First-principles data

compound & method & ratio of the best axis's peak power factor with electrons at 300 K to the worst axis's at that doping & ratio of the best axis's peak power factor with holes at 300 K to the worst axis's at that doping & complexity factor with 10²⁰ holes per cm³ at 300 K \\
\hline
metacinnabar (mercury sulfide) & Boltzmann transport at a constant relaxation time (r2SCAN's bands fitted to HSE06's, with spin-orbit coupling) & 1.0 & 1.0 & 3.6 \\
InSb (indium antimonide) & Boltzmann transport at a constant relaxation time (r2SCAN's bands fitted to HSE06's, with spin-orbit coupling) & 1.0 & 1.0 & 1.6 \\